Computed values

## ordered Ga₀.₅Al₀.₅P in #115, -1.6% (110) biaxial strain
r²SCAN results
unit cell dimension a: 3.862 Å
length of lattice vector c: 10.73 Å
D_calc: 3.293 g/cm^3
mean NN distance: 2.350 Å
minimum first-shell coordination distance d_min of Ga: 2.348 Å
longest Ga–X distance (X = first-shell neighbor): 2.353 Å